Simulation summary

DD-RSH-CAM predicts that arsenic in an interstitial position (As(i)) in tetragonal ordered Ge0.25Si0.75 (space group P-4m2) (chemically ordered alloy) (remark: a lower state may be missing; this method missed its lab check) has a highest stable charge of 1 e and a lowest stable charge of -1 e.

HSE06 hybrid DFT gives free-standing 2H-WSe2 monolayer with an adsorbed Mo atom a highest stable charge of 1 e and a lowest stable charge of 0.00 e.

HSE06 hybrid DFT predicts that substitutional antimony on the carbon site (Sb(C)) in 4H-silicon carbide (at the 2b Wyckoff position with 4 Si nearest neighbours, average distance 1.88 Å) (remark: a further charge may be stable; this method missed its lab check) has a highest stable charge of 1 e and a lowest stable charge of 0.00 e.

r2SCAN with HSE06 band edges gives interstitial Cl in ZrO2 (space group Pca21) (remark: a lower state may be missing; the guest may have taken a host atom's site; a further charge may be stable) a highest stable charge of 1 e and a lowest stable charge of -2 e.